First-principles data

Calculations on the reaction of HCl with Y(OH)F(H2O)–OY(OH)2(H2O) (model compound for Y2O3) that cleaves the Y–O linkage in aqueous solution (1 M preassembled etchant plus 3 more explicit water molecules, initial binding of the incoming ligand at the metal, not the lowest channel identified) with ωB97M-V/SMD//B3LYP-D4 (remark: this method missed its lab check; the metal has fewer neighbors than in many solids, so may react far more easily than its film; the metal may hold too few waters; ωB97M-V's barriers on metals are below measured ones; forms with a further bridge, which can be much lower, were left out) yield a Gibbs energy barrier at 25 °C (largest rise from the reactants or any minimum reached first) of 65.2 kJ/mol.
With r2SCAN+rVV10//rev-vdW-DF2, we obtain for the deposition of solid W from WF6 vapor and 3/4 equiv of gaseous Si2H6 with 3/2 SiF4 and 9/4 H2 as gaseous byproducts (remark: this method missed its lab check, putting depositions too far uphill) an electronic reaction energy of -5.47 eV, a reaction free energy with each gas at 1 bar (200 °C) of -6.51 eV, a reaction free energy with each gas at 1 bar (300 °C) of -6.71 eV and a reaction free energy with each gas at 1 bar (400 °C) of -6.91 eV.